Computed values

compound  theory  remark  result
GaP with 40% GaAs, doped with 10^18 cm⁻³ Mg, grown at 1000 °C with anion share 0.77 and 10^−4 bar of hydrogen, annealed at 600 °C  VASP (PBEsol)  -  log10 of the hole concentration in cm⁻³ 17.91; log10 dopant solubility [cm^-3] 19.65; supersaturation Δμ -0.561 eV
magnesium-doped CuAlO$_2$ with a dopant concentration of 10^20.6 cm⁻³, annealed at 600 °C after growth at 910 °C, an anion share of 0.7, a copper share of 1 and a hydrogen partial pressure of 10^0 bar  Ours   (r2SCAN)  hydrogen from H2 or its compound with the anion, whichever gives it the lower chemical potential  log10 of the hole concentration in cm⁻³ 19.00; compensating charge density (log10 of the value in cm⁻³) 12.56; supersaturation Δμ -0.583 eV
WS$_2$–MoS$_2$ mixed crystal with 15% MoS$_2$ and Nb impurities at a density of 10^20.7 cm⁻³ (growth conditions: 1100 °C, anion share 0.65)  VASP (PBEsol)  -  log10 of the hole concentration in cm⁻³ 20.70; acceptor ionization energy 0.108 eV; supersaturation Δμ -0.119 eV
sodium-doped SnO with a dopant concentration of 10^17.9 cm⁻³, annealed at 275 °C after growth at 295 °C, an anion share of 1 and a hydrogen partial pressure of 10^−2.5 bar  Ours   (r2SCAN)  hydrogen from H2 or its compound with the anion, whichever gives it the lower chemical potential  log10 of the hole concentration in cm⁻³ 19.35; supersaturation Δμ -0.156 eV
4H polytype of SiC containing 10^19.65 Al dopant atoms/cm³ after 2000 °C growth in a 10^−1 bar hydrogen ambient with anion share 0.5 followed by annealing at 1200 °C  HSE06 defect energies in mass action  hydrogen from H2 or its compound with the anion, whichever gives it the lower chemical potential  log10 of the hole concentration in cm⁻³ 18.48; compensating charge density (log10 of the value in cm⁻³) 16.52; supersaturation Δμ -0.284 eV
Ge_(1−x)Si_x (x = 10%) doped with 10^20.1 cm⁻³ Ga and grown at 650 °C  VASP (PBEsol)  -  log10 of the hole concentration in cm⁻³ 20.10; acceptor ionization energy 0.0107 eV; supersaturation Δμ -0.428 eV
GaAs (dopant: Be, doping density: 10^18.35/cm³, growth: 1000 °C at anion share 0.4)  VASP (PBEsol with hybrid band edges)  -  log10 of the hole concentration in cm⁻³ 18.35; compensating charge density (log10 of the value in cm⁻³) 15.08; supersaturation Δμ -0.940 eV
CuGaSe$_2$ doped to 10^18.5 cm⁻³ with sodium and prepared at a growth temperature of 600 °C, a copper share of 0.3 and an anion share of 1  VASP (PBEsol with hybrid band edges)  -  log10 of the hole concentration in cm⁻³ 17.25; compensating charge density (log10 of the value in cm⁻³) 20.68; supersaturation Δμ -0.167 eV
4H polytype of SiC containing 10^19.2 Al dopant atoms/cm³ after growth at 1600 °C with anion share 1  VASP (PBEsol)  -  log10 of the hole concentration in cm⁻³ 18.44; log10 dopant solubility [cm^-3] 20.13; supersaturation Δμ -0.652 eV
AlSb (dopant: Ge, doping density: 10^18.5/cm³, growth: 900 °C at anion share 0)  HSE (33% exact exchange) defect energies in mass action  -  log10 of the hole concentration in cm⁻³ 18.50; log10 dopant solubility [cm^-3] 19.99; supersaturation Δμ -0.699 eV
beryllium-doped GaAs containing 20 mol% GaP, with a dopant concentration of 10^19 cm⁻³, after growth in 10^−1 bar of hydrogen at 650 °C and anion share 0.57 followed by annealing at 550 °C  VASP (PBEsol with hybrid band edges)  -  log10 of the hole concentration in cm⁻³ 18.98; log10 dopant solubility [cm^-3] 19.55; supersaturation Δμ -0.198 eV
zinc-doped GaP containing 50 mol% InP, with a dopant concentration of 10^19.3 cm⁻³, after growth in 10^−1 bar of hydrogen at 1000 °C and anion share 0.6 followed by annealing at 475 °C  VASP (PBEsol with hybrid band edges)  -  log10 of the hole concentration in cm⁻³ 19.14; acceptor ionization energy 0.0396 eV; supersaturation Δμ -0.0561 eV
Ge, doped with 10^20.25 cm⁻³ Ga, grown at 700 °C  VASP (PBEsol with hybrid band edges)  -  log10 of the hole concentration in cm⁻³ 20.25; log10 dopant solubility [cm^-3] 20.49; supersaturation Δμ -0.160 eV
diamond (C), doped with 10^19.4 cm⁻³ B, grown at 1700 °C with 10^−1 bar of hydrogen, annealed at 600 °C  HSE (25% exact exchange, 33% in cubic BN) defect energies in mass action  hydrogen from H2 or its compound with the anion, whichever gives it the lower chemical potential  log10 of the hole concentration in cm⁻³ 17.72; log10 dopant solubility [cm^-3] 19.82; supersaturation Δμ -0.301 eV
germanium–silicon containing 30% silicon and 10^15.2 gallium atoms/cm³, annealed at 675 °C following growth at 700 °C in a hydrogen ambient of 10^−2 bar  VASP (PBEsol)  -  log10 of the hole concentration in cm⁻³ 18.89; supersaturation Δμ -1.51 eV
SnSe, doped with 10^17.5 cm⁻³ Na and 10^17 cm⁻³ Y, grown at 450 °C with anion share 1  VASP (PBEsol)  -  log10 of the hole concentration in cm⁻³ 19.97; acceptor ionization energy 0.00147 eV; compensating charge density (log10 of the value in cm⁻³) 16.92; log10 dopant solubility [cm^-3] 19.55; supersaturation Δμ -0.0511 eV
GaP (dopant: Zn, doping density: 10^17.05/cm³, growth: 800 °C at anion share 0.7)  HSE (33% exact exchange) defect energies in mass action  -  log10 of the hole concentration in cm⁻³ 17.02; log10 dopant solubility [cm^-3] 18.91; supersaturation Δμ -0.790 eV
GaSb, doped with 10^20.28 cm⁻³ Zn, grown at 700 °C with anion share 0.65 and 10^−0.5 bar of hydrogen, annealed at 550 °C  VASP (PBEsol with hybrid band edges)  -  log10 of the hole concentration in cm⁻³ 20.28; compensating charge density (log10 of the value in cm⁻³) 17.71; log10 dopant solubility [cm^-3] 20.38; supersaturation Δμ -0.0665 eV
ZnTe, doped with 10^16 cm⁻³ Li, grown at 500 °C with anion share 1 and 10^−1 bar of hydrogen, annealed at 500 °C  VASP (PBEsol with hybrid band edges)  -  log10 of the hole concentration in cm⁻³ 16.08; compensating charge density (log10 of the value in cm⁻³) 13.35; supersaturation Δμ -0.656 eV
SnS (dopant: Na, doping density: 10^18.6/cm³, growth: 290 °C at anion share 1)  HSE (33% exact exchange) defect energies in mass action  -  log10 of the hole concentration in cm⁻³ 18.61; supersaturation Δμ -0.0820 eV
GaSe (dopant: Mg, doping density: 10^17.45/cm³, growth: 750 °C at anion share 1)  Ours   (r2SCAN)  -  log10 of the hole concentration in cm⁻³ 16.95; log10 dopant solubility [cm^-3] 16.40; supersaturation Δμ 0.289 eV
gallium-doped silicon grown at 900 °C with a dopant concentration of 10^20.62 cm⁻³  Ours   (r2SCAN)  -  log10 of the hole concentration in cm⁻³ 20.62; supersaturation Δμ 0.284 eV
CdTe, doped with 10^16.75 cm⁻³ Li, grown at 1000 °C with anion share 0.8  HSE (33% exchange) defect energies with mass action  -  log10 of the hole concentration in cm⁻³ 17.51; log10 dopant solubility [cm^-3] 21.22; supersaturation Δμ -1.19 eV
beryllium-doped GaAs containing 10 mol% GaP, with a dopant concentration of 10^19.3 cm⁻³, after growth in 10^−1 bar of hydrogen at 1000 °C and anion share 0.5 followed by annealing at 475 °C  VASP (PBEsol)  -  log10 of the hole concentration in cm⁻³ 19.28; supersaturation Δμ -0.787 eV
MoSe2, doped with 10^20.6 cm⁻³ Ta, grown at 1100 °C with anion share 0.65  Ours   (r2SCAN)  -  log10 of the hole concentration in cm⁻³ 20.60; acceptor ionization energy 0.0895 eV; log10 dopant solubility [cm^-3] 20.98; supersaturation Δμ -0.258 eV
CuI with 13% CuBr, doped with 10^15 cm⁻³ Li, grown at 350 °C with anion share 0.66  HSE (33% exact exchange) defect energies with mass action  -  log10 of the hole concentration in cm⁻³ 19.53
BP, doped with 10^18 cm⁻³ Be, grown at 1100 °C with anion share 0.35 and 10^−3 bar of hydrogen, annealed at 575 °C  Ours   (r2SCAN)  -  log10 of the hole concentration in cm⁻³ 17.82; acceptor ionization energy 0.0727 eV; supersaturation Δμ -0.548 eV
InP (dopant: Mg, doping density: 10^15.4/cm³, growth: 850 °C at anion share 0.7)  VASP (PBEsol with hybrid band edges)  -  log10 of the hole concentration in cm⁻³ 15.30; compensating charge density (log10 of the value in cm⁻³) 14.73; supersaturation Δμ -0.917 eV
(Zn, Ge) co-doped CuGaS$_2$–46% CuGaSe$_2$ (10^20.5 cm⁻³ Zn, 10^20.25 cm⁻³ Ge) after growth at 950 °C with copper share 1 and anion share 1  HSE (33% exact exchange) defect energies with mass action  -  log10 of the hole concentration in cm⁻³ 19.65; log10 dopant solubility [cm^-3] 20.85; supersaturation Δμ -0.125 eV
GaAs, doped with 10^17.4 cm⁻³ Zn, grown at 700 °C with anion share 0.38 and 10^−1 bar of hydrogen, annealed at 400 °C  VASP (PBEsol with hybrid band edges)  -  log10 of the hole concentration in cm⁻³ 17.36; compensating charge density (log10 of the value in cm⁻³) 12.51; supersaturation Δμ -0.822 eV
WSe$_2$ (dopant: Nb, doping density: 10^20.6/cm³, growth: 1100 °C at anion share 0.6)  HSE06 defect energies with mass action  -  log10 of the hole concentration in cm⁻³ 20.60; log10 dopant solubility [cm^-3] 21.03; supersaturation Δμ -0.291 eV
ZnSe–ZnTe mixed crystal with 11% ZnTe and Li impurities at a density of 10^17.3 cm⁻³ (growth conditions: 1000 °C, anion share 0.8)  VASP (PBEsol with hybrid band edges)  -  log10 of the hole concentration in cm⁻³ 16.88; acceptor ionization energy 0.0779 eV; log10 dopant solubility [cm^-3] 20.85; supersaturation Δμ -0.812 eV